Calculated properties

InGa2Al2AsP4 (space group Cm) by DFT-PBE -> calculated band gap 1.47 eV
ScGe2SbTe5 (space group P3m1), B substituting for Ge (site 2 of 2), 1 in 8 by rev-vdW-DF2 -> lattice constant a 4.197 Å, lattice constant c 17.13 Å, mean distance from the doped site to its 6 nearest neighbours 2.822 Å, change in volume per atom -0.426 %
TaMoS3Se (space group P3m1), Re substituting for Mo, 1 in 4 by PBE+D3(BJ) -> density of states within about 0.4 eV of the Fermi level 0.451 states/eV per atom
ordered Si0.5Ge0.5(100) surface (space group Pmna), 6.0-Å-thick slab passivated with hydrogen by DFT-PBE -> distance between the film's outermost nuclei other than H 3.966 Å, shortest distance between two atoms other than H 2.360 Å